Computed values

At the rev-vdW-DF2 level, the band of the torsion of OH bonded to Si (one mode per cell) at the reacting site after the step Hf-O-H* + AlMe3 → Hf-O-AlMe2* + CH4 (earlier: HfCl4 binds at O-H and loses Cl as HCl, then H2O replaces the grafted group's Cl with OH, releasing HCl (three times)) on α-cristobalite SiO2(101) with 4.9 single silanols per nm² (1.6 nm² cell) (remark: such values missed their lab check in r2SCAN+rVV10; the product may have lower forms) shows a harmonic wavenumber of 853 cm-1.